Formula; Space group; measured; Theory; Remark; Result
Cu3O4; Imma; -; r2SCAN; -; net magnetic moment μ 0.00 μ_B/atom
KAu2P3; C2/c; -; HSE06; -; theoretical Eg (direct) 1.52 eV
Cs2SnSe3; C2/m; -; PBE; -; theoretical bandgap energy 1.72 eV
Li3NbS4; I-42m; -; r2SCANh; -; V/N 21.7 Å3/atom
RbRh2VSe6; C2/m; -; r2SCAN+rVV10; -; V/N 26.5 Å3/atom
Pb(SeO3)2; P21/c; -; HSE06; -; theoretical bandgap energy 2.69 eV
KBaGdWO6; F-43m; -; r2SCAN+rVV10; -; "maximum on-site magnetic moment 6.83 μB; magnetization 0.56 T; lowest energy among non-FM spin configurations, referenced to FM 0.0 meV per magnetic atom"
Tl2HgPdF6; C2/m; -; r2SCAN; -; "calculated density 8.13 g/cm3; atomization energy per atom 3.09 eV per atom"
La2GeCl2; P-3m1; -; r2SCAN+rVV10; -; V/N 28.8 Å3/atom
BaSbO2Cl; Cmcm; -; optB86b-vdW; -; net magnetic moment μ 0.00 μ_B/atom
Sr4Co4O9; P2/m; -; r2SCAN+U; -; "calculated density 4.97 g/cm3; energy relative to the most stable decomposition products 81 meV/atom"
TlAuSe; P63/mmc; -; r2SCAN+rVV10; -; net magnetic moment μ 0.00 μ_B/atom
Zn2(BO3)Br; R-3c; -; r2SCAN; -; formation energy -1.85 eV per atom
Dion–Jacobson RbPrTa2O7; P4/mmm; -; HSE06; 4f levels left out; theoretical Eg (direct) 4.06 eV
hexagonal Na3P; P63/mmc; formation enthalpy -32 kcal/mol (Na3As type); r2SCAN+rVV10; -; formation energy -0.47 eV per atom
FeNiB2; Pmc21; -; r2SCAN; -; bulk modulus B0 234 GPa
PtGa2Br8; C2/m; -; r2SCAN+rVV10; -; lattice energy UL 142.0 kJ mol⁻¹
Hf3Fe4Si4; Immm; -; PBE; -; bulk modulus B0 162 GPa
CuAu-ordered CuInTe2; -; "CuInTe2 (I-42d): cohesive energy 2.78 eV per atom (heat of atomization); CuInTe2 (chalcopyrite, I-42d): density 6.1 g/cm³"; r2SCAN; -; "calculated density 5.93 g/cm3; energy relative to the most stable decomposition products -40 meV/atom; atomization energy per atom 3.07 eV per atom"
KAlP2S6; Fdd2; -; HSE06; -; theoretical bandgap energy 3.66 eV
Cu5Ni2O8; Immm; -; r2SCAN; -; V/N 11.8 Å3/atom
U3Fe5Ge2; P4/mmm; -; r2SCAN; -; formation energy 0.04 eV per atom
rock salt TaN; -; "density 15.6 g/cm³ (δ, fcc); TaN (hexagonal, P-62m): cohesive energy 7.8 eV per atom (atomization enthalpy at 298 K, thermochemical cycle)"; PBE; -; "calculated density 15.03 g/cm3; energy relative to the most stable decomposition products 336 meV/atom; atomization energy per atom 7.54 eV per atom; electronic density of states at the Fermi level N(EF) 0.38 per eV per atom"
K2CuAs; Cmcm; -; HSE06; -; theoretical Eg (direct) 2.02 eV
YbMgSi; Pnma; -; PBE; -; "calculated density 5.68 g/cm3; energy relative to the most stable decomposition products 14 meV/atom; atomization energy per atom 3.05 eV per atom; electronic density of states at the Fermi level N(EF) 0.77 per eV per atom"
Sr3CoPtO5; C2/c; -; r2SCAN+U; -; "calculated density 6.83 g/cm3; energy relative to the most stable decomposition products -1 meV/atom"
AgAc2O4; I4/mmm; -; r2SCAN; -; V/N 16.6 Å3/atom
Cu2Mg2Se2S; R3m; -; HSEsol; -; formation energy -0.90 eV per atom
NaTaSb2O6; P-31c; -; r2SCAN; -; "calculated density 5.33 g/cm3; energy relative to the most stable decomposition products 79 meV/atom; atomization energy per atom 5.19 eV per atom"
periclase (MgO); -; density 3.58 g/cm³ (periclase, 298 K), cohesive energy 998.57 kJ/mol (standard enthalpy of atomisation at 298 K); r2SCAN+rVV10; -; "calculated density 3.63 g/cm3; energy relative to the most stable decomposition products -1578 meV/atom; atomization energy per atom 5.36 eV per atom"
CsAlTi2O6; Immm; -; r2SCAN; -; net magnetic moment μ 0.00 μ_B/atom
K2Al2Sb2O7; P-3m1; -; r2SCAN; -; formation energy -2.34 eV per atom